## SrWBS5 in C2/m
r2SCAN results
net magnetization: 0.00 μB per atom

## AgH2F3 in C2/c
r2SCAN results
net magnetization: 0.00 μB per atom

## HfWO4 in P-1
r2SCAN results
net magnetization: 0.00 μB per atom

## In7Ge3 in P-3m1
PBEsol results
net magnetization: 0.00 μB per atom

## CrTa19Nb4S16 in Pm
r2SCAN+rVV10 results
net magnetization: 0.00 μB per atom

## PAt3O4 in P2/c
r2SCAN+rVV10 results
net magnetization: 0.00 μB per atom

## CdGaAsO in Pca21
r2SCAN+rVV10 results
net magnetization: 0.00 μB per atom

## HfAlC in P3
PBEsol results
net magnetization: 0.00 μB per atom